Calculated properties

Crystal & System & Method & Remark & min E$_{seg}$ vs. substitutional solute in bulk TiSi$_2$ (E$_{seg}$ < 0: segregation favored) [eV] \\
\hline
Mn_Si at the (011) twin boundary in C54 TiSi$_2$ & one impurity atom per 1.13 nm², a being the shortest cell edge and c the longest & RPBE & not checked against measurements & -0.42 \\